Compound  Space group  Case  Method  Remark  Result
CH3Br* → CH3* + Br* on the Al-terminated Al3Ti(110) surface  -  -  r2SCAN+rVV10//rev-vdW-DF2  not checked against measurements  reaction energy relative to isolated adsorbed species, without coadsorbate interactions -1.47 eV
GeHfRh  P-62m, #189  geometry optimized at the r²SCAN level  r2SCAN + spin-orbit coupling  -  G/A (ballistic) across (0001) 0.458 ×10¹⁵ S/m²; G/A (ballistic) across (10-10) 0.305 ×10¹⁵ S/m²; G/A (ballistic) across (11-20) 0.309 ×10¹⁵ S/m²; G/A (ballistic) across (10-11) 0.448 ×10¹⁵ S/m²
[Ca(C2O4)(H2O)6](aq)  -  dodecahedral, singlet, ligand bound by 2 carboxyl O; ligand, in any protonation state: oxalate  B3LYP-D4/C-PCM with no outer waters  -  shortest Ca–O(carboxyl) bond length 2.374 Å; longest bonded Ca–O(carboxy) distance 2.410 Å; shortest Ca–OH2 bond length 2.453 Å; longest Ca–water bond distance 2.541 Å
electron-impact cracking of CO(OH)2 gas to C(OH)2⁺ + O + 2e⁻  -  parent molecule: carbonic acid  ωB97M-V//ωB97X-D3(BJ)  -  thermodynamic threshold (T = 0 K) 15.72 eV
methylated amorphous SiO2 (a model of SiOCH), with 2.8 Si-CH3 and 1.4 OH per nm²  -  reaction O-[C3H9Si]* + Ir(acac)3 → O-Ir(acac)2* + [C3H9Si]acac (Ir(acac)3 = tris(acetylacetonato)iridium) at a full inhibitor layer of (dimethylamino)trimethylsilane (bound by SiMe3(NMe2) + H* → SiC3H9* + C2H7N; 0.7 per nm²), 1.45 nm² cell  HSE06-D3(BJ)//r2SCAN+rVV10  not checked against measurements; from a constrained structure, not a true saddle; one patch of a glass that a learned potential made; the slab may have a lower form  saddle-point energy relative to the isolated reactants 3.30 eV
the aqueous reaction HF + SiH2(OH)(AsH2) → SiH2F(OH) + AsH3  -  undissociated molecules at 1 mol/L in pure water, no explicit solvent  DLPNO-CCSD(T)/CBS//B3LYP-D4 plus ωB97M-V/SMD solvation  checked against only a few measurements; the continuum hydrates HF too weakly  G(products) − G(reactants) at 25 °C -113.5 kJ mol⁻¹
single W adatom on the Ru(0001) surface alloy with 25 at.% Co in the outermost layer  -  -  r2SCAN+rVV10  not checked against measurements; the added element's arrangement is assumed  minimum activation energy for surface diffusion by hopping 0.809 eV
Ru2Si2Y  I4/mmm, #139  geometry optimized at the r²SCAN level  r2SCAN + spin-orbit coupling + Boltzmann transport with a constant relaxation time  the same calculation in r2SCAN missed its lab check on Hall coefficients for a constant mean free path  weak-field ordinary Hall coefficient at 295 K with the magnetic field along the a axis 2.50 ×10⁻¹⁰ m³/C; low-field ordinary Hall coefficient RH at 295 K for B ∥ c 1.29 ×10⁻¹⁰ m³/C; direction-averaged ordinary low-field Hall coefficient RH at 295 K (negative for electrons) 2.09 ×10⁻¹⁰ m³/C
amorphous form of InGaZnO4  -  O atom (bonded to 1 In, 1 Ga and 2 Zn at 1.92 to 2.26 Å), pristine, quenched model 7  r2SCAN with semicore states  such values missed their lab check; a learned potential made the glass  ¹⁷O NMR quadrupolar coupling parameter C_Q -1.32 MHz
a 6-atom Al cluster on bare β-Mo2N(001)  -  unreacted with the surface  DFT (PBEsol)  the same calculation in r2SCAN+rVV10 missed its lab check  energy of the heaped or upright form less the flat-lying form 0.91 eV
the Σ9 (110)/(-7-78)[1-10] asymmetric tilt grain boundary in bcc Ta  -  -  DFT (PBEsol)  the same calculation in r2SCAN missed its lab check; may depend on the cell's size  EGB 1.450 J/m2
the reaction Ir(CH2CHCH2)3(g) + Al(CH3)3(g) → IrAl(s) + 6 C2H4(g)  -  -  ωB97M(2) with measured sublimation enthalpies and rev-vdW-DF2's formation energy of the solid  the same calculation in ωB97M-V missed its lab check  enthalpy of reaction at 298 K 0.42 eV
Si-terminated fluorite CoSi2(111) / C11b MoSi2(110) junction  -  lowest layer listed first, 4 and 3 surface cells matched, strain within 2.2%, close-packed rows parallel  r2SCAN meta-GGA  this method missed its lab check; an idealized interface; a lower structure may exist  adhesion energy of MoSi2 on CoSi2 2.40 J/m2
stack of 5 MoS2 monolayers arranged as AbA BcB AbA BaB AbA  -  bottom-up stacking notation, uppercase anions  rev-vdW-DF2  not checked against measurements  vdW gap d_vdW between layers 1 and 2 from the bottom (atomic plane to atomic plane) 3.017 Å; vdW gap d_vdW between layers 2 and 3 from the bottom (atomic plane to atomic plane) 3.017 Å; vdW gap d_vdW between layers 3 and 4 from the bottom (atomic plane to atomic plane) 3.041 Å; vdW gap d_vdW between layers 4 and 5 from the bottom (atomic plane to atomic plane) 3.042 Å
interstitial Mo in amorphous Ga2O3  -  for q = 0, averaged over cells with only the lowest-energy site of each counted  HSE06 on r2SCAN geometries  not checked against measurements; a learned potential made the glass; charge or spin leaves the guest in some cells; an electronic state is unsure  dissolution energy with respect to a free Mo atom -3.66 eV
rock salt AlN with In on 16.7% of the cation sites  -  stress-free, one quasi-random Al40In8N48 cell  DFT-LDA  the same calculation in HSE06 missed its lab check  calculated bandgap (counting any defect levels) 3.47 eV
amorphous HfO2 with 6.7 OH/nm²  -  reaction O-[C4H12NSi]* + Hf(MeCp)2Me2 → O-Hf(MeCp)2Me* + [C4H12NSi]Me (Hf(MeCp)2Me2 = dimethylbis(methylcyclopentadienyl)hafnium) at a full inhibitor layer of bis(dimethylamino)dimethylsilane (bound by SiMe2(NMe2)2 + H* → SiC4H12N* + C2H7N; 1.7 per nm²), less one molecule per cell,, supercell area of 1.19 nm²  ωB97M-V//r2SCAN+rVV10  not checked against measurements; one patch of a glass that a learned potential made; other bonds change too  reaction energy before product desorption, relative to the separated reactants -1.64 eV; net reaction energy with reactants and products at infinite separation -0.21 eV
gaseous 1-ethylcyclopentadiene (EtCpH)  -  C atom (bonded to H and 2 C; C-C 1.35 to 1.50 Å), isolated molecule  RPBE ΔSCF on r2SCAN+rVV10 geometries  -  C 1s BE (vs. E_vac, one-point calibration to experiment) 289.62 eV; C 1s binding energy shift relative to C bonded to 4 H in gas-phase CH4 -1.23 eV
reaction Mo(N(CH3)2)* + H* → Mo* + HN(CH3)2* on Mo(110)  -  -  rev-vdW-DF2  this method puts whole depositions too far uphill  reaction energy relative to isolated adsorbed species, without coadsorbate interactions 0.62 eV
amorphous In-Ga-Zn oxide (In:Ga:Zn = 4:2:3)  -  O atom (bonded to 2 In and 1 Ga; to 2 In and 2 Ga without the defect; 3.03 Å from the defect) at an O vacancy holding one H (charge +1; as H on metal; the missing O was bonded to 1 In, 1 Ga and 1 Zn; nearest metals Ga at 2.0 Å, Zn at 2.0 Å, In at 2.2 Å, In at 3.2 Å and In at 3.3 Å)  HSE06 on r2SCAN geometries  such values missed their lab check; a learned potential made the glass; includes a lasting rearrangement of the glass  ¹⁷O NMR quadrupolar coupling parameter C_Q 4.80 MHz
gaseous WH2F2  -  name: difluorodihydridotungsten  binary-encounter-Bethe (BEB) theory on Hartree-Fock orbitals with an ωB97M-V threshold  not checked against measurements; Hartree-Fock's electronic state may differ from DFT's; a ground state's spin is unsure  total electron-impact ionization cross section at the peak 7.03 Å²; incident electron energy at maximum ionization cross section 92 eV
initially bare Ir(111), after adsorbing 15.7 Br per nm²  -  removal of one surface atom as IrBr2(g), 0.76 nm² cell  rev-vdW-DF2//r2SCAN+rVV10  not checked against measurements; a rebuilt layer, which a real surface needn't reach; an upper bound  lowest removal energy found among the sites, with any ligands supplied by the surface 3.65 eV
rutile GeO2  P4_2/mnm, #136  interstitial Cl  r2SCAN with HSE06 band edges + a polaron self-interaction correction  a lower state may be missing; a charge may not be stable; the host's gap may be too narrow  (+1/0) thermodynamic transition level above the valence band edge 3.00 eV; (+1/0) thermodynamic transition level below the conduction band edge 0.76 eV
polar o-HfO2 with 6.25% of the cations replaced by Sr and 3.12% of the O sites left vacant as compensation  -  (111) film, 0% epitaxial strain, one Hf30Sr2O62 SQS supercell  DFT (PBEsol)  not checked against measurements  one third of the trace of the static dielectric tensor at fixed strain 22.5; out-of-plane static dielectric constant at fixed strain 23.4; ⟨ε∞⟩ 5.02; static dielectric constant for E ∥ a (long axis), clamped cell 20.7; constant-strain static dielectric constant, b-axis component 23.3; static dielectric constant parallel to the polarization axis c at constant strain 23.5